* clean Cu(111) surface, reaction Ru(tmm)(CO)3 → Ru(tmm)(CO)2* + CO* (Ru(tmm)(CO)3 = tricarbonyl(trimethylenemethane)ruthenium) at a full inhibitor layer of acetylacetone (enol) (bound by Hacac → C5H7O2* + ½ H2; 2.7 per nm²), less one molecule per cell,, A = 1.48 nm², P = 10 Pa: transition-state theory on optB88-vdW//r2SCAN+rVV10 (remark: not checked against measurements; an unconfirmed saddle; the inhibitors move aside, over an unknown barrier; the product can fall back, so it assumes a further step that takes 1 s; with estimated vibrations) log10 of the net rate per site in s⁻¹ at 150 °C, ignoring competing reactions -1.1
* a-Al2O3 slab with 7.2 surface OH per nm², reaction C8H17S* + H2 → OctSH + H* at a full inhibitor layer of 1-octanethiol (bound by OctSH + OH* → C8H17S* + H2O; 4.5 per nm²), A = 1.11 nm², P = 10 Pa: transition-state theory on r2SCAN+rVV10 (remark: this method missed its lab check on layers' densities and losses; one patch of a glass that a learned potential made; the loss may only thin the layer; the slab has a lower form) log10 of the net rate per site in s⁻¹ at 150 °C, ignoring competing reactions -14.3, log10 of the net rate per site in s⁻¹ at 250 °C, ignoring competing reactions -11.1, log10 of the net rate per site in s⁻¹ at 350 °C, ignoring competing reactions -8.9, log10 of the net rate per site in s⁻¹ at 450 °C, ignoring competing reactions -7.3
* bare NiSi(010) surface, indexed in Pnma with b as the shortest axis, reaction MoO2Cl2 → MoOCl2* + O* at a full inhibitor layer of aniline (bound by aniline → C6H6N* + H*; 2.7 per nm²), less one molecule per cell,, A = 1.13 nm², P = 10 Pa: transition-state theory on r2SCAN+rVV10 (remark: not checked against measurements; the product can fall back, so it assumes a further step that takes 1 s; the slab has a lower form; with estimated vibrations) log10 of the net rate per site in s⁻¹ at 250 °C, ignoring competing reactions -5.5, log10 of the net rate per site in s⁻¹ at 400 °C, ignoring competing reactions -4.3, log10 of the net rate per site in s⁻¹ at 550 °C, ignoring competing reactions -3.5
* amorphous Si3N4 with 4.3 NH2 and 4.3 NH per nm², carrying the product of CoCp(CO)2 → Co(C5H5)(CO)* + CO, reaction Co(C5H5)(CO)* + H2 → Co(C5H5)(CO)(H2) (which leaves the surface, with the co-reactant's H-H bond parted), A = 1.16 nm², P = 10 Pa: transition-state theory on rev-vdW-DF2//r2SCAN+rVV10 (remark: not checked against measurements; a lower path may exist; a spin crossing wasn't calculated; a structure isn't fully relaxed; its edge-sharing tetrahedra may be unusually reactive; its electronic state is in doubt; one patch of a glass that a learned potential made; the precursor's own reaction is doubtful; the slab has a lower form) log10 of the net rate per site in s⁻¹ at 150 °C, ignoring competing reactions -8.5, log10 of the net rate per site in s⁻¹ at 250 °C, ignoring competing reactions -6.1, log10 of the net rate per site in s⁻¹ at 350 °C, ignoring competing reactions -4.4, log10 of the net rate per site in s⁻¹ at 450 °C, ignoring competing reactions -3.1
* a-SiO2 slab with 4.1 surface OH per nm², reaction [C7H17NO2Si]H* + Ru(EtCp)2 → [C7H17NO2Si]Ru(EtCp)* + EtCpH (Ru(EtCp)2 = bis(ethylcyclopentadienyl)ruthenium) at a full inhibitor layer of (3-aminopropyl)triethoxysilane (bound by APTES + H* → SiC7H18NO2* + C2H6O; 1.4 per nm²), A = 1.45 nm², P = 10 Pa: transition-state theory on r2SCAN+rVV10 (remark: not checked against measurements; an unconfirmed saddle; one patch of a glass that a learned potential made; the separated products may be too high; the slab has a lower form; with estimated vibrations) log10 of the net rate per site in s⁻¹ at 150 °C, ignoring competing reactions -25.8, log10 of the net rate per site in s⁻¹ at 250 °C, ignoring competing reactions -20.6, log10 of the net rate per site in s⁻¹ at 350 °C, ignoring competing reactions -17.7
* amorphous MoO3 with an OH density of 4.1 nm⁻², as a model of native Mo oxide, reaction O-H* + Ru(PhEt)(Et-chd) → O-Ru(Et-chd)(PhEt·H)* (Ru(PhEt)(Et-chd) = (1-ethyl-1,4-cyclohexadiene)(ethylbenzene)ruthenium), A = 1.46 nm², P = 10 Pa: transition-state theory on r2SCAN+rVV10 (remark: this method missed its lab check on sticking probabilities; a higher saddle may lie on the way; a lower path may exist; one patch of a glass that a learned potential made; the product can fall back, so it assumes a further step that takes 1 s; with estimated vibrations) log10 of the net rate per site in s⁻¹ at 150 °C, ignoring competing reactions -11.2, log10 of the net rate per site in s⁻¹ at 250 °C, ignoring competing reactions -9.2, log10 of the net rate per site in s⁻¹ at 350 °C, ignoring competing reactions -7.8, log10 of the net rate per site in s⁻¹ at 450 °C, ignoring competing reactions -7.1
* a-HfO2 slab with 6.7 surface OH per nm², reaction O-H* + HfCp(NMe2)3 → O-Hf(C5H5)(NMe2)2* + HNMe2 (HfCp(NMe2)3 = (cyclopentadienyl)tris(dimethylamido)hafnium) at a full inhibitor layer of 1-hexyne (bound by BuCCH + OH* → C6H9* + H2O; 5.0 per nm²), A = 1.19 nm², P = 10 Pa: transition-state theory on r2SCAN+rVV10 (remark: not checked against measurements; from a constrained structure, not a true saddle; one patch of a glass that a learned potential made; the final products' energy is unknown; with estimated vibrations) log10 of the net rate per site in s⁻¹ at 150 °C, ignoring competing reactions -90.8, log10 of the net rate per site in s⁻¹ at 250 °C, ignoring competing reactions -74.8, log10 of the net rate per site in s⁻¹ at 350 °C, ignoring competing reactions -63.9
* clean W(110) surface, reaction Hf(NMe2)4 → Hf(NMe2)3* + NMe2* (Hf(NMe2)4 = tetrakis(dimethylamido)hafnium) at a full inhibitor layer of acetone (bound by acetone → C3H5O* + ½ H2; 4.7 per nm²), A = 1.48 nm², P = 10 Pa: transition-state theory on optB88-vdW//r2SCAN+rVV10 (remark: not checked against measurements; a structure isn't fully relaxed; from a constrained structure, not a true saddle; the final products' energy is unknown; with estimated vibrations) log10 of the net rate per site in s⁻¹ at 150 °C, ignoring competing reactions -38.8, log10 of the net rate per site in s⁻¹ at 250 °C, ignoring competing reactions -32.7, log10 of the net rate per site in s⁻¹ at 350 °C, ignoring competing reactions -28.6
* clean Ru(0001) surface, reaction Ru(tmm)(CO)3 → Ru(tmm)(CO)2* + CO* (Ru(tmm)(CO)3 = tricarbonyl(trimethylenemethane)ruthenium) at a full inhibitor layer of acetone (bound by acetone → C3H5O* + ½ H2; 4.4 per nm²), A = 1.57 nm², P = 10 Pa: transition-state theory on r2SCAN+rVV10 (remark: not checked against measurements; from a constrained structure, not a true saddle; the inhibitors move aside, over an unknown barrier; the top may be a constrained point on the way into the layer; with estimated vibrations) log10 of the net rate per site in s⁻¹ at 150 °C, ignoring competing reactions 2.2, log10 of the net rate per site in s⁻¹ at 250 °C, ignoring competing reactions 1.6, log10 of the net rate per site in s⁻¹ at 350 °C, ignoring competing reactions 1.3
* clean TiN(100), reaction [C8H17S]* + Ru(EtCp)2 → EtCp* + [C8H17S]Ru(EtCp) (Ru(EtCp)2 = bis(ethylcyclopentadienyl)ruthenium) at a full inhibitor layer of 1-octanethiol (bound by OctSH → C8H17S* + ½ H2; 5.6 per nm²), less one molecule per cell,, A = 1.78 nm², P = 10 Pa: transition-state theory on optB88-vdW//r2SCAN+rVV10 (remark: not checked against measurements; from a constrained structure, not a true saddle; the final products' energy is unknown; the reference layer relaxed to a lower form; with estimated vibrations) log10 of the net rate per site in s⁻¹ at 150 °C, ignoring competing reactions -87.6, log10 of the net rate per site in s⁻¹ at 250 °C, ignoring competing reactions -71.1, log10 of the net rate per site in s⁻¹ at 350 °C, ignoring competing reactions -59.8
* bare Mo(110), reaction MoF6 → MoF4* + F* + F* at a full inhibitor layer of butylphosphonic acid (bound by BuPO3H2 → PC4H10O3* + ½ H2; 5.9 per nm²), 1.54 nm² cell, gas at 10 Pa: transition-state theory on optB88-vdW//r2SCAN+rVV10 (remark: not checked against measurements; a higher saddle may lie on the way; an inhibitor lifts off the surface, over an unknown barrier; each molecule is taken to wait as the bound ion; from a constrained structure, not a true saddle; includes a rearrangement of the surface; the adsorbed precursor is ionized, so this holds only at about one per cell; the inhibitors move aside, over an unknown barrier; the product can fall back, so it assumes a further step that takes 1 s; the top may be a constrained point on the way into the layer; with estimated vibrations) log10 of the net rate per site in s⁻¹ at 250 °C, ignoring competing reactions -31.9, log10 of the net rate per site in s⁻¹ at 400 °C, ignoring competing reactions -26.3, log10 of the net rate per site in s⁻¹ at 550 °C, ignoring competing reactions -23.7
* GaN(0001), with OH on three in four of the top Ga atoms and H2O on the rest, reaction O-H* + MoO2Cl2 → O-MoO2Cl* + HCl, 1.05 nm² cell, gas at 10 Pa: transition-state theory on HSE06-D3(BJ)//r2SCAN+rVV10 (remark: r2SCAN+rVV10 missed its lab check on sticking probabilities; a lower path may exist; includes a rearrangement of the surface; other bonds change too; the polar slab has an unscreened field; the slab has a lower form) log10 of the net rate per site in s⁻¹ at 150 °C, ignoring competing reactions 1.0, log10 of the net rate per site in s⁻¹ at 250 °C, ignoring competing reactions 2.8, log10 of the net rate per site in s⁻¹ at 350 °C, ignoring competing reactions 2.1, log10 of the net rate per site in s⁻¹ at 450 °C, ignoring competing reactions 1.4
* OH-terminated disordered RuO2 layer on Ru(0001) at 3.8 OH/nm², modelling native ruthenium oxide, reaction Ru(EtCp)2 → C14H17Ru* + H* (by C-H scission; Ru(EtCp)2 = bis(ethylcyclopentadienyl)ruthenium) at a full inhibitor layer of butanethiol (bound by BuSH + OH* → C4H9S* + H2O; 3.8 per nm²), less one molecule per cell,, A = 1.57 nm², P = 10 Pa: transition-state theory on rev-vdW-DF2//r2SCAN+rVV10 (remark: not checked against measurements; an unconfirmed saddle; its electronic state is in doubt; one patch of a glass that a learned potential made; the product can fall back, so it assumes a further step that takes 1 s; the reference layer relaxed to a lower form; with estimated vibrations) log10 of the net rate per site in s⁻¹ at 150 °C, ignoring competing reactions -29.8, log10 of the net rate per site in s⁻¹ at 250 °C, ignoring competing reactions -26.9, log10 of the net rate per site in s⁻¹ at 350 °C, ignoring competing reactions -24.9
* amorphous TiO2 (4.1 OH per nm²) after chemisorption of MoO2(acac)2 as O-MoO2(acac)* at O-H* sites with release of acetylacetone (Hacac), reaction MoO2(acac)* + H2 → MoHO2* + Hacac, A = 1.46 nm², P = 10 Pa: transition-state theory on optB88-vdW//r2SCAN+rVV10 (remark: not checked against measurements; a higher saddle may lie on the way; one patch of a glass that a learned potential made; the precursor's own reaction is doubtful) log10 of the net rate per site in s⁻¹ at 150 °C, ignoring competing reactions -18.1, log10 of the net rate per site in s⁻¹ at 250 °C, ignoring competing reactions -13.2, log10 of the net rate per site in s⁻¹ at 350 °C, ignoring competing reactions -10.0, log10 of the net rate per site in s⁻¹ at 450 °C, ignoring competing reactions -7.8
* AlN(0001), with NH2 on three in four of the top Al atoms and NH3 on the rest, carrying the product of Mo(cht)(CO)3 → Mo(cht)(CO)2* + CO, reaction Mo(cht)(CO)2* + H2 → MoH(CO)2(cht·H)* (and then MoC9H10O2 leaves to the gas), A = 1.00 nm², P = 10 Pa: transition-state theory on r2SCAN+rVV10 (remark: not checked against measurements; an upper limit; the polar slab has an unscreened field) log10 of the net rate per site in s⁻¹ at 150 °C, ignoring competing reactions -14.3, log10 of the net rate per site in s⁻¹ at 250 °C, ignoring competing reactions -10.9, log10 of the net rate per site in s⁻¹ at 350 °C, ignoring competing reactions -8.5, log10 of the net rate per site in s⁻¹ at 450 °C, ignoring competing reactions -6.8
* clean Co(0001) surface, reaction [C2H3O2]* + CoCp2 → C5H5* + [C2H3O2]Co(C5H5)* (CoCp2 = bis(cyclopentadienyl)cobalt) at a full inhibitor layer of acetic acid (bound by AcOH → C2H3O2* + ½ H2; 6.8 per nm²), A = 1.47 nm², P = 10 Pa: transition-state theory on rev-vdW-DF2//r2SCAN+rVV10 (remark: not checked against measurements; a structure isn't fully relaxed; from a constrained structure, not a true saddle; its electronic state is in doubt; the final products' energy is unknown; with estimated vibrations) log10 of the net rate per site in s⁻¹ at 150 °C, ignoring competing reactions -46.5, log10 of the net rate per site in s⁻¹ at 250 °C, ignoring competing reactions -37.9, log10 of the net rate per site in s⁻¹ at 350 °C, ignoring competing reactions -32.0
* hydroxylated hexagonal La2O3(0001), with 10.0 OH per nm², reaction O-H* + Hf(NMe2)4 → O-Hf(NMe2)3* + HNMe2 (Hf(NMe2)4 = tetrakis(dimethylamido)hafnium), 1.20 nm² cell, gas at 10 Pa: transition-state theory on rev-vdW-DF2//r2SCAN+rVV10 (remark: this method missed its lab check on sticking probabilities; a lower path may exist; includes a rearrangement of the surface; other bonds change too; the slab has a lower form; the surface has many forms, and lower ones may exist) log10 of the net rate per site in s⁻¹ at 150 °C, ignoring competing reactions 4.1, log10 of the net rate per site in s⁻¹ at 250 °C, ignoring competing reactions 4.0, log10 of the net rate per site in s⁻¹ at 350 °C, ignoring competing reactions 2.7, log10 of the net rate per site in s⁻¹ at 450 °C, ignoring competing reactions 1.2
* Si(100)-(2×1) surface with one OH and one H per dimer and all OH groups aligned on one side of the row, reaction Ru(dmbd)(CO)3 → Ru(dmbd)(CO)2* + CO (Ru(dmbd)(CO)3 = tricarbonyl(2,3-dimethylbutadiene)ruthenium), A = 1.18 nm², P = 10 Pa: transition-state theory on ωB97M-V//r2SCAN+rVV10 (remark: r2SCAN+rVV10 missed its lab check on sticking probabilities; with estimated vibrations) log10 of the net rate per site in s⁻¹ at 150 °C, ignoring competing reactions -12.6, log10 of the net rate per site in s⁻¹ at 250 °C, ignoring competing reactions -10.4, log10 of the net rate per site in s⁻¹ at 350 °C, ignoring competing reactions -8.9, log10 of the net rate per site in s⁻¹ at 450 °C, ignoring competing reactions -7.8
* amorphous WO3 with 4.1 OH per nm² (a model of tungsten's native oxide), reaction O-[C5H13O2Si]* + HfCl4 → O-HfCl3* + [C5H13O2Si]Cl at a full inhibitor layer of trimethoxy(propyl)silane (bound by Si(nPr)(OMe)3 + H* → SiC5H13O2* + CH4O; 2.0 per nm²), 1.46 nm² cell, gas at 10 Pa: transition-state theory on HSE06-D3(BJ)//r2SCAN+rVV10 (remark: not checked against measurements; from a constrained structure, not a true saddle; one patch of a glass that a learned potential made; the separated products may be too high; with estimated vibrations) log10 of the net rate per site in s⁻¹ at 150 °C, ignoring competing reactions -19.3, log10 of the net rate per site in s⁻¹ at 250 °C, ignoring competing reactions -15.8, log10 of the net rate per site in s⁻¹ at 350 °C, ignoring competing reactions -13.3
* hydroxylated monoclinic ZrO2(-111), with 4.5 bridging OH per nm², carrying the product of O-H* + MoO2(acac)2 → O-MoO2(acac)* + Hacac, reaction MoO2(acac)* + H2 → MoHO2* + Hacac, A = 1.33 nm², P = 10 Pa: transition-state theory on ωB97M-V//r2SCAN+rVV10 (remark: not checked against measurements) log10 of the net rate per site in s⁻¹ at 150 °C, ignoring competing reactions -15.7, log10 of the net rate per site in s⁻¹ at 250 °C, ignoring competing reactions -12.2, log10 of the net rate per site in s⁻¹ at 350 °C, ignoring competing reactions -9.8, log10 of the net rate per site in s⁻¹ at 450 °C, ignoring competing reactions -8.0
* Ge(100)-(2×1), with one H on each dimer atom, reaction Ge-H* + Ru(EtCp)2 → Ge-Ru(EtCp)* + EtCpH (Ru(EtCp)2 = bis(ethylcyclopentadienyl)ruthenium), 1.28 nm² cell, gas at 10 Pa: transition-state theory on HSE06-D3(BJ)//r2SCAN+rVV10 (remark: r2SCAN+rVV10 missed its lab check on sticking probabilities; a lower path may exist; with estimated vibrations) log10 of the net rate per site in s⁻¹ at 150 °C, ignoring competing reactions -17.6, log10 of the net rate per site in s⁻¹ at 250 °C, ignoring competing reactions -13.4, log10 of the net rate per site in s⁻¹ at 350 °C, ignoring competing reactions -10.5, log10 of the net rate per site in s⁻¹ at 450 °C, ignoring competing reactions -8.5
* clean Pt(111) surface, reaction C6H15O3Si* → C6H14O3Si + H* at a full inhibitor layer of trimethoxy(propyl)silane (bound by Si(nPr)(OMe)3 → SiC6H15O3* + ½ H2; 1.8 per nm²), simulation cell cross-section 1.67 nm²: transition-state theory on optB88-vdW//r2SCAN+rVV10 (remark: r2SCAN+rVV10 missed its lab check on layers' densities and losses; the loss may only thin the layer) log10 of the net rate per site in s⁻¹ at 150 °C, ignoring competing reactions -0.7, log10 of the net rate per site in s⁻¹ at 250 °C, ignoring competing reactions 3.5, log10 of the net rate per site in s⁻¹ at 350 °C, ignoring competing reactions 6.3, log10 of the net rate per site in s⁻¹ at 450 °C, ignoring competing reactions 8.3